When Zr2MoSe3Te3 (P3m1) is calculated with r2SCAN+rVV10, the D(E) averaged from about 0.2 eV below to about 0.2 eV above E<sub>F</sub> is 0.298 states/eV per atom, the VRH shear modulus G is 24.33 GPa, the E<sub>VRH</sub> is 58.67 GPa, the C11 is 99.37 GPa, the C12 is 17.97 GPa and the C13 is 13.06 GPa.
We ran optB88-vdW on Au<sub>2</sub>GeSe<sub>2</sub>Te (Imm2) and found that its D(E) averaged from about 0.2 eV below to about 0.2 eV above E<sub>F</sub> is 0.212 states/eV per atom.
When Nb2AuC (P63/mmc) is calculated with PBEsol, the D(E) averaged from about 0.2 eV below to about 0.2 eV above E<sub>F</sub> is 0.509 states/eV per atom, the VRH shear modulus G is 86.48 GPa, the E<sub>VRH</sub> is 228.6 GPa, the C11 is 336.7 GPa, the C12 is 131.7 GPa and the C13 is 161.6 GPa.
When rutile vanadium dioxide (P4<sub>2</sub>/mnm) is calculated with r2SCAN+SOC, the D(E) averaged from about 0.2 eV below to about 0.2 eV above E<sub>F</sub> is 0.456 states/eV per atom, the largest on-site spin moment is 1.115 μB and the maximum absolute m<sub>orb</sub> over all atomic sites is 0.022 μB.
When B11 TiAg (P4/nmm) ([100]–[001] shear strain: +3.6%) is calculated with optB88-vdW, the D(E) averaged from about 0.2 eV below to about 0.2 eV above E<sub>F</sub> is 0.520 states/eV per atom, the Fermi-surface average of v<sub>F</sub> is 3.583 10⁵ m/s, the strain energy E<sub>s</sub> is 3.709 meV atom⁻¹ and the shear stress is 1.958 GPa.
When LaPdAl (P-6m2) (lattice parameters set to LaPdGa values) is calculated with r2SCAN+SOC, the D(E) averaged from about 0.2 eV below to about 0.2 eV above E<sub>F</sub> is 0.787 states/eV per atom and the Fermi-surface average of v<sub>F</sub> is 4.483 10⁵ m/s.
We ran PBEsol on Cu<sub>2</sub>HgPbS<sub>4</sub> (I-42m) (P = 2 GPa) and found that its D(E) averaged from about 0.2 eV below to about 0.2 eV above E<sub>F</sub> is 0.263 states/eV per atom.
We ran r²SCAN on PdInAgCu (P4mm) and found that its D(E) averaged from about 0.2 eV below to about 0.2 eV above E<sub>F</sub> is 0.308 states/eV per atom, its Fermi-surface average of v<sub>F</sub> is 9.156 10⁵ m/s, its direction-averaged Drude plasma frequency is 7.502 eV, its ħω_p,ab is 7.638 eV, its c-axis Drude plasma frequency is 7.223 eV and its direction-averaged ρλ is 9.237 10⁻¹⁶ Ω m².
When Zr<sub>3</sub>MnO (Pm-3m) ([110] axis strained uniaxially by -3%) is calculated with PBEsol+U, the D(E) averaged from about 0.2 eV below to about 0.2 eV above E<sub>F</sub> is 0.946 states/eV per atom, the spin polarization near E<sub>F</sub> is -30.63 % and the largest on-site spin moment is 4.277 μB.
We ran LDA on Ta<sub>3</sub>Cu (P4/mmm) and found that its D(E) averaged from about 0.2 eV below to about 0.2 eV above E<sub>F</sub> is 0.943 states/eV per atom and its Fermi-surface average of v<sub>F</sub> is 3.605 10⁵ m/s.
When TiRh<sub>2</sub>In (Fm-3m) is calculated with r²SCAN, the D(E) averaged from about 0.2 eV below to about 0.2 eV above E<sub>F</sub> is 0.861 states/eV per atom and the Fermi-surface average of v<sub>F</sub> is 2.700 10⁵ m/s.
We ran LDA on In<sub>2</sub>H<sub>2</sub>IBr<sub>3</sub> (P3m1) (lattice parameters set to Sc<sub>2</sub>H<sub>2</sub>IBr<sub>3</sub> values) and found that its D(E) averaged from about 0.2 eV below to about 0.2 eV above E<sub>F</sub> is 0.208 states/eV per atom.